{"formula": "isolated Mo_ad on Cu(110) (biaxial tension, ε = 3%)", "xc": "r²SCAN+rVV10", "remark": "this method missed its lab check on metal adatoms; one such structure, met by chance", "adsorption energy from the free atom, once it has entered or rearranged the surface [eV]": -3.583}